| Crystal | System | Theory | Remark | Result |
|---|---|---|---|---|
| SiCl₂F* → SiClF* + Cl* on Ni/Si-terminated NiSi(111) | - | r2SCAN+rVV10//rev-vdW-DF2 | the same calculation in rev-vdW-DF2 missed its lab check | Ea from the adsorbed reactant 0.23 eV |
| Cl-transfer step from adsorbed SiClCH₃ to the Ir(111) surface, SiClCH₃* → SiCH₃* + Cl* | - | r2SCAN+rVV10//rev-vdW-DF2 | the same calculation in rev-vdW-DF2 missed its lab check | Ea from the adsorbed reactant 0.16 eV |
| the reaction CHC(O)CHCC(C)CC* → CCC(C)CCHC(C)O* + H* on Ru(10-11) | - | rev-vdW-DF2 | this method missed its lab check | Ea from the adsorbed reactant 0.63 eV |
| reaction Al(C2H5)2(EtCp)* → Al(C2H5)(EtCp)* + C2H5* on Al/Ir-terminated IrAl(110) | - | optB88-vdW//rev-vdW-DF2 | the same calculation in rev-vdW-DF2 missed its lab check | Ea from the adsorbed reactant 0.58 eV; energy of the activated complex relative to the reactant in the gas phase -2.49 eV |
| SiF₂(CH₃)₂* dissociation into SiF₂CH₃* and CH₃* on W(110) | - | r2SCAN+rVV10//rev-vdW-DF2 | the same calculation in rev-vdW-DF2 missed its lab check; the saddle is mainly another motion than the bond's breaking | Ea from the adsorbed reactant 0.51 eV; energy of the activated complex relative to the reactant in the gas phase -0.08 eV |
| reaction AlH(Cp)* → Al(Cp)* + H* on Al-terminated Al3Ti(110) | - | rev-vdW-DF2 | this method missed its lab check | Ea from the adsorbed reactant 0.40 eV |
| SiFCH₃* dissociation into CH₃* and SiF* on Mo(110) | - | rev-vdW-DF2 | this method missed its lab check | Ea from the adsorbed reactant 0.29 eV |
| CNH(ads) → CN(ads) + H(ads) on Al-terminated RuAl(100) | - | RPBE//rev-vdW-DF2 | a much lower path may exist | Ea from the adsorbed reactant 1.36 eV |
| O-transfer step from adsorbed HCHO to the Cu(111) surface, HCHO* → CH₂* + O* | - | optB88-vdW//rev-vdW-DF2 | the same calculation in rev-vdW-DF2 missed its lab check | Ea from the adsorbed reactant 1.29 eV; energy of the activated complex relative to the reactant in the gas phase 0.99 eV |
| reaction Ti(N(CH3)2)3(NH2)(Cp)* → Ti(N(CH3)2)3Cp(NH)* + H* on N/Ti-terminated TiN(100) | - | optB88-vdW//rev-vdW-DF2 | the same calculation in rev-vdW-DF2 missed its lab check | Ea from the adsorbed reactant 1.13 eV |
| elementary step Ta(HCl)(NH₂)Cl(ad) → Ta(NH₂)Cl(ad) + HCl(ad) on ε-TaN(10-11) terminated by N atoms | - | RPBE//rev-vdW-DF2 | a reactant or product has no intact minimum; further bonds break past the saddle | Ea from the adsorbed reactant 0.40 eV |
| the reaction HCl* → Cl* + H* on Si-terminated tetragonal MoSi2(112) precovered with 3.2 CH per nm² | 1.24 nm² cell | optB88-vdW//rev-vdW-DF2 | the same calculation in rev-vdW-DF2 missed its lab check on clean surfaces' barriers | Ea from the adsorbed reactant 0.03 eV; Ea,rev (from separately adsorbed products) 2.20 eV; TS energy shift, covered minus clean surface, gas-referenced -0.25 eV |
| reaction RhCp(CO)2* → Rh(cyclo[CCHCHCHCH])(CO)2* + H* on Rh(111) precovered with 10.2 O per nm² | 1.57 nm² surface supercell | r2SCAN+rVV10//rev-vdW-DF2 | the same calculation in rev-vdW-DF2 missed its lab check on clean surfaces' barriers; the slab's lower magnetic state isn't used | Ea from the adsorbed reactant 1.53 eV; energy of the activated complex relative to the reactant in the gas phase -1.46 eV; TS energy shift, covered minus clean surface, gas-referenced 1.74 eV |
| reaction cod* → cyclo[CH2CH2CHCHCH2CHCHCH]* + H* on Al-terminated θ-CuAl2(001) | cod: 1,5-cyclooctadiene | rev-vdW-DF2 | this method missed its lab check | Ea from the adsorbed reactant 1.15 eV; energy of the activated complex relative to the reactant in the gas phase -0.14 eV |
| the reaction CH2CCH2* → CH2CCH* + H* on Mo/N-terminated β-Mo2N(001) | - | r2SCAN+rVV10//rev-vdW-DF2 | the same calculation in rev-vdW-DF2 missed its lab check | Ea from the adsorbed reactant 0.56 eV; energy of the activated complex relative to the reactant in the gas phase -2.69 eV |
| CoH(PF₃)₄* → Co(PF₃)₄* + H* on Al/Co-terminated CoAl(110) | - | optB88-vdW//rev-vdW-DF2 | the same calculation in rev-vdW-DF2 missed its lab check | Ea from the adsorbed reactant 0.29 eV; energy of the activated complex relative to the reactant in the gas phase -0.44 eV |
| the reaction C6H6* → CHCHCHCHCHCH* on Al-terminated γ-TiAl(110) | - | optB88-vdW//rev-vdW-DF2 | the same calculation in rev-vdW-DF2 missed its lab check | Ea from the adsorbed reactant 1.53 eV; energy of the activated complex relative to the reactant in the gas phase 0.97 eV |
| CH₃N(ads) → CH₂N(ads) + H(ads) on Si-terminated NbSi₂(10-12) | - | optB88-vdW//rev-vdW-DF2 | the same calculation in rev-vdW-DF2 missed its lab check; the surface itself rearranges | Ea from the adsorbed reactant 0.96 eV |
| CH₃C(CH₂)OH* → CH₃C(CH)OH* + H* on Co/Si-terminated CoSi₂(110) | - | optB88-vdW//rev-vdW-DF2 | the same calculation in rev-vdW-DF2 missed its lab check | Ea from the adsorbed reactant 1.06 eV; energy of the activated complex relative to the reactant in the gas phase -0.31 eV |
| reaction Al(CH3CH(CH2)CH3)(EtCp)* → Al(EtCp)* + CH3CH(CH2)CH3* on Al/Ni-terminated NiAl(110) | - | rev-vdW-DF2 | this method missed its lab check | Ea from the adsorbed reactant 0.36 eV |
| the reaction AlHCl* → AlH* + Cl* on Al/Sc-terminated Al3Sc(111) | - | r2SCAN+rVV10//rev-vdW-DF2 | the same calculation in rev-vdW-DF2 missed its lab check | Ea from the adsorbed reactant 0.30 eV |
| reaction SiClI3* → SiI3* + Cl* on Si-terminated ZrSi2(021) (axes c < a < b) | - | r2SCAN+rVV10//rev-vdW-DF2 | the same calculation in rev-vdW-DF2 missed its lab check; the path may rise further; only an estimate, as no saddle converged; the top lies below the separated reactants or products | Ea from the adsorbed reactant -0.11 eV; energy of the activated complex relative to the reactant in the gas phase -0.78 eV |
| CH₃C(CH₂)(CH₃)N(ads) → CH₃C(CH₂)CH₃(ads) + N(ads) on Si-terminated Mo₅Si₃(110) | - | r2SCAN+rVV10//rev-vdW-DF2 | the same calculation in rev-vdW-DF2 missed its lab check | Ea from the adsorbed reactant 1.05 eV |
| the reaction SiH2CH3* → SiHCH3* + H* on Si-terminated C54-TiSi2(111) | - | r2SCAN+rVV10//rev-vdW-DF2 | the same calculation in rev-vdW-DF2 missed its lab check | Ea from the adsorbed reactant 0.31 eV |